DFT results

r2SCAN run on monoclinic Ag₃RbS₂ (space group C2/m) finished: u_rms(Rb) along a at 298 K = 0.166 Å, rms displacement of Rb along the b axis at 298 K = 0.157 Å, rms displacement of Rb along c at 298 K = 0.161 Å, u_rms(Ag) along a at 298 K = 0.168 Å, rms displacement of Ag along the b axis at 298 K = 0.164 Å, rms displacement of Ag along c at 298 K = 0.174 Å
r2SCAN run on orthorhombic GaBaF₅ (space group P2₁2₁2₁) finished: u_rms(F) along a at 298 K = 0.123 Å, rms displacement of F along the b axis at 298 K = 0.120 Å, rms displacement of F along c at 298 K = 0.113 Å
r2SCAN+rVV10 run on Mg2Ga2Se2S3 (space group P-3m1) finished: rms displacement of S along c at 298 K = 0.094 Å, r.m.s. amplitude of thermal vibration of S transverse to the c-axis at T = 298 K = 0.098 Å
r2SCAN run on hexagonal Y₃WO₉B (space group P6₃) finished: rms displacement of O along c at 298 K = 0.083 Å, r.m.s. amplitude of thermal vibration of O transverse to the c-axis at T = 298 K = 0.084 Å
r2SCAN run on rhombohedral Ni₉Mg₂La (space group R3̄m) finished: rms displacement of La along c at 298 K = 0.083 Å, r.m.s. amplitude of thermal vibration of La transverse to the c-axis at T = 298 K = 0.078 Å, rms displacement of Mg along c at 298 K = 0.087 Å, r.m.s. amplitude of thermal vibration of Mg transverse to the c-axis at T = 298 K = 0.090 Å, rms displacement of Ni along c at 298 K = 0.073 Å, r.m.s. amplitude of thermal vibration of Ni transverse to the c-axis at T = 298 K = 0.081 Å
r2SCAN run on γ-YPS finished: u_rms(O) along a at 298 K = 0.091 Å, rms displacement of O along the b axis at 298 K = 0.089 Å, rms displacement of O along c at 298 K = 0.093 Å
r2SCAN run on orthorhombic SnCaSr (space group Pnma) finished: u_rms(Sr) along a at 298 K = 0.118 Å, rms displacement of Sr along the b axis at 298 K = 0.127 Å, rms displacement of Sr along c at 298 K = 0.122 Å, u_rms(Ca) along a at 298 K = 0.122 Å, rms displacement of Ca along the b axis at 298 K = 0.107 Å, rms displacement of Ca along c at 298 K = 0.110 Å
r2SCAN+rVV10 run on tetragonal NbOBr₃ (niobium oxide tribromide) (space group P4̄2₁m) finished: rms displacement of Nb along c at 298 K = 0.075 Å, r.m.s. amplitude of thermal vibration of Nb transverse to the c-axis at T = 298 K = 0.127 Å, rms displacement of O along c at 298 K = 0.079 Å, r.m.s. amplitude of thermal vibration of O transverse to the c-axis at T = 298 K = 0.146 Å, rms displacement of Br along c at 298 K = 0.143 Å, r.m.s. amplitude of thermal vibration of Br transverse to the c-axis at T = 298 K = 0.142 Å
r2SCAN run on monoclinic CsH₂PO₃ (cesium dihydrogen phosphite) (space group P2₁/c) finished: u_rms(P) along a at 298 K = 0.156 Å, rms displacement of P along the b axis at 298 K = 0.174 Å, rms displacement of P along c at 298 K = 0.152 Å, u_rms(O) along a at 298 K = 0.196 Å, rms displacement of O along the b axis at 298 K = 0.223 Å, rms displacement of O along c at 298 K = 0.168 Å
r2SCAN+rVV10 run on tetragonal SnGa₄Sb₂Se (space group I4̄2m) finished: rms displacement of Ga along c at 298 K = 0.113 Å, r.m.s. amplitude of thermal vibration of Ga transverse to the c-axis at T = 298 K = 0.113 Å, rms displacement of Sn along c at 298 K = 0.109 Å, r.m.s. amplitude of thermal vibration of Sn transverse to the c-axis at T = 298 K = 0.107 Å, rms displacement of Sb along c at 298 K = 0.103 Å, r.m.s. amplitude of thermal vibration of Sb transverse to the c-axis at T = 298 K = 0.104 Å
r2SCAN run on SrAgP (space group P63/mmc) finished: rms displacement of Sr along c at 298 K = 0.096 Å, r.m.s. amplitude of thermal vibration of Sr transverse to the c-axis at T = 298 K = 0.100 Å, rms displacement of Ag along c at 298 K = 0.115 Å, r.m.s. amplitude of thermal vibration of Ag transverse to the c-axis at T = 298 K = 0.098 Å, rms displacement of P along c at 298 K = 0.122 Å, r.m.s. amplitude of thermal vibration of P transverse to the c-axis at T = 298 K = 0.083 Å
r2SCAN run on La2ScAlS6 (space group P21/c) finished: u_rms(Al) along a at 298 K = 0.094 Å, rms displacement of Al along the b axis at 298 K = 0.097 Å, rms displacement of Al along c at 298 K = 0.087 Å, u_rms(S) along a at 298 K = 0.096 Å, rms displacement of S along the b axis at 298 K = 0.091 Å, rms displacement of S along c at 298 K = 0.091 Å
r2SCAN+rVV10 run on CsAgBr2 (space group Cmcm) finished: u_rms(Br) along a at 298 K = 0.170 Å, rms displacement of Br along the b axis at 298 K = 0.167 Å, rms displacement of Br along c at 298 K = 0.157 Å
r2SCAN run on monoclinic Mn₂Ca₂O₂SeS (space group Cm) finished: u_rms(O) along a at 298 K = 0.096 Å, rms displacement of O along the b axis at 298 K = 0.098 Å, rms displacement of O along c at 298 K = 0.098 Å, u_rms(Se) along a at 298 K = 0.107 Å, rms displacement of Se along the b axis at 298 K = 0.093 Å, rms displacement of Se along c at 298 K = 0.091 Å
r2SCAN run on orthorhombic HfGd₂O₅ (space group Pnma) finished: u_rms(Gd) along a at 298 K = 0.068 Å, rms displacement of Gd along the b axis at 298 K = 0.064 Å, rms displacement of Gd along c at 298 K = 0.066 Å, u_rms(Hf) along a at 298 K = 0.058 Å, rms displacement of Hf along the b axis at 298 K = 0.057 Å, rms displacement of Hf along c at 298 K = 0.060 Å
r2SCAN run on monoclinic MoTbO₄F (space group P2₁/c) finished: u_rms(Tb) along a at 298 K = 0.075 Å, rms displacement of Tb along the b axis at 298 K = 0.079 Å, rms displacement of Tb along c at 298 K = 0.069 Å, u_rms(Mo) along a at 298 K = 0.079 Å, rms displacement of Mo along the b axis at 298 K = 0.071 Å, rms displacement of Mo along c at 298 K = 0.076 Å
r2SCAN run on NiTi3S6 (space group P-31c) finished: rms displacement of Ni along c at 298 K = 0.088 Å, r.m.s. amplitude of thermal vibration of Ni transverse to the c-axis at T = 298 K = 0.097 Å, rms displacement of Ti along c at 298 K = 0.084 Å, r.m.s. amplitude of thermal vibration of Ti transverse to the c-axis at T = 298 K = 0.086 Å, rms displacement of S along c at 298 K = 0.077 Å, r.m.s. amplitude of thermal vibration of S transverse to the c-axis at T = 298 K = 0.076 Å
r2SCAN+rVV10 run on AuSbTe (space group C2/c) finished: u_rms(Te) along a at 298 K = 0.100 Å, rms displacement of Te along the b axis at 298 K = 0.110 Å, rms displacement of Te along c at 298 K = 0.095 Å
r2SCAN+rVV10 run on hexagonal graphite (carbon) finished: rms displacement of C along c at 298 K = 0.158 Å, r.m.s. amplitude of thermal vibration of C transverse to the c-axis at T = 298 K = 0.048 Å
r2SCAN+U run on orthorhombic Mn₂Zn₄K₂Si₄O₁₅ (space group Imm2) finished: u_rms(Mn) along a at 298 K = 0.080 Å, rms displacement of Mn along the b axis at 298 K = 0.092 Å, rms displacement of Mn along c at 298 K = 0.096 Å, u_rms(Si) along a at 298 K = 0.076 Å, rms displacement of Si along the b axis at 298 K = 0.083 Å, rms displacement of Si along c at 298 K = 0.079 Å
r2SCAN run on Ba4HfO6 (space group R-3c) finished: rms displacement of Ba along c at 298 K = 0.093 Å, r.m.s. amplitude of thermal vibration of Ba transverse to the c-axis at T = 298 K = 0.097 Å, rms displacement of Hf along c at 298 K = 0.065 Å, r.m.s. amplitude of thermal vibration of Hf transverse to the c-axis at T = 298 K = 0.072 Å, rms displacement of O along c at 298 K = 0.095 Å, r.m.s. amplitude of thermal vibration of O transverse to the c-axis at T = 298 K = 0.101 Å
r2SCAN run on InGa7N8 (space group Cm) finished: u_rms(In) along a at 298 K = 0.064 Å, rms displacement of In along the b axis at 298 K = 0.062 Å, rms displacement of In along c at 298 K = 0.063 Å, u_rms(Ga) along a at 298 K = 0.060 Å, rms displacement of Ga along the b axis at 298 K = 0.059 Å, rms displacement of Ga along c at 298 K = 0.060 Å
r2SCAN run on trigonal AlSrGeH (space group P3m1) finished: rms displacement of Sr along c at 298 K = 0.103 Å, r.m.s. amplitude of thermal vibration of Sr transverse to the c-axis at T = 298 K = 0.094 Å, rms displacement of Al along c at 298 K = 0.093 Å, r.m.s. amplitude of thermal vibration of Al transverse to the c-axis at T = 298 K = 0.085 Å, rms displacement of Ge along c at 298 K = 0.112 Å, r.m.s. amplitude of thermal vibration of Ge transverse to the c-axis at T = 298 K = 0.079 Å
r2SCAN run on BaCuSi2P3 (space group P21/m) finished: u_rms(Si) along a at 298 K = 0.089 Å, rms displacement of Si along the b axis at 298 K = 0.087 Å, rms displacement of Si along c at 298 K = 0.101 Å, u_rms(P) along a at 298 K = 0.103 Å, rms displacement of P along the b axis at 298 K = 0.091 Å, rms displacement of P along c at 298 K = 0.102 Å
r2SCAN run on tetragonal CrAlPdO₆ (space group P4₂nm) finished: rms displacement of Pd along c at 298 K = 0.043 Å, r.m.s. amplitude of thermal vibration of Pd transverse to the c-axis at T = 298 K = 0.046 Å, rms displacement of Al along c at 298 K = 0.054 Å, r.m.s. amplitude of thermal vibration of Al transverse to the c-axis at T = 298 K = 0.061 Å, rms displacement of Cr along c at 298 K = 0.048 Å, r.m.s. amplitude of thermal vibration of Cr transverse to the c-axis at T = 298 K = 0.056 Å
r2SCAN run on trigonal GaCo₃Mn₂ (space group P3̄m1) finished: rms displacement of Mn along c at 298 K = 0.060 Å, r.m.s. amplitude of thermal vibration of Mn transverse to the c-axis at T = 298 K = 0.060 Å, rms displacement of Co along c at 298 K = 0.062 Å, r.m.s. amplitude of thermal vibration of Co transverse to the c-axis at T = 298 K = 0.062 Å, rms displacement of Ga along c at 298 K = 0.065 Å, r.m.s. amplitude of thermal vibration of Ga transverse to the c-axis at T = 298 K = 0.065 Å
r2SCAN run on tetragonal CuBa₂O₄ (space group I4/mmm) finished: rms displacement of Ba along c at 298 K = 0.073 Å, r.m.s. amplitude of thermal vibration of Ba transverse to the c-axis at T = 298 K = 0.085 Å, rms displacement of Cu along c at 298 K = 0.067 Å, r.m.s. amplitude of thermal vibration of Cu transverse to the c-axis at T = 298 K = 0.075 Å, rms displacement of O along c at 298 K = 0.090 Å, r.m.s. amplitude of thermal vibration of O transverse to the c-axis at T = 298 K = 0.105 Å
r2SCAN run on monoclinic CoP₂ (cobalt diphosphide) (space group P2₁/c) finished: u_rms(Co) along a at 298 K = 0.051 Å, rms displacement of Co along the b axis at 298 K = 0.049 Å, rms displacement of Co along c at 298 K = 0.050 Å, u_rms(P) along a at 298 K = 0.059 Å, rms displacement of P along the b axis at 298 K = 0.056 Å, rms displacement of P along c at 298 K = 0.058 Å
r2SCAN+U run on tetragonal NiMgF₄ (space group I4₁md) finished: rms displacement of Mg along c at 298 K = 0.072 Å, r.m.s. amplitude of thermal vibration of Mg transverse to the c-axis at T = 298 K = 0.080 Å, rms displacement of Ni along c at 298 K = 0.067 Å, r.m.s. amplitude of thermal vibration of Ni transverse to the c-axis at T = 298 K = 0.073 Å, rms displacement of F along c at 298 K = 0.083 Å, r.m.s. amplitude of thermal vibration of F transverse to the c-axis at T = 298 K = 0.098 Å
r2SCAN+rVV10 run on AgMn2GeTe4 (space group I-42m) finished: rms displacement of Ag along c at 298 K = 0.185 Å, r.m.s. amplitude of thermal vibration of Ag transverse to the c-axis at T = 298 K = 0.191 Å, rms displacement of Mn along c at 298 K = 0.158 Å, r.m.s. amplitude of thermal vibration of Mn transverse to the c-axis at T = 298 K = 0.154 Å, rms displacement of Ge along c at 298 K = 0.127 Å, r.m.s. amplitude of thermal vibration of Ge transverse to the c-axis at T = 298 K = 0.138 Å
r2SCAN run on tetragonal Ti₂Na₂As₂O (space group I4/mmm) finished: rms displacement of O along c at 298 K = 0.127 Å, r.m.s. amplitude of thermal vibration of O transverse to the c-axis at T = 298 K = 0.068 Å
r2SCAN run on double perovskite IrMgLa₂O₆ finished: u_rms(Ir) along a at 298 K = 0.052 Å, rms displacement of Ir along the b axis at 298 K = 0.055 Å, rms displacement of Ir along c at 298 K = 0.053 Å, u_rms(O) along a at 298 K = 0.081 Å, rms displacement of O along the b axis at 298 K = 0.087 Å, rms displacement of O along c at 298 K = 0.085 Å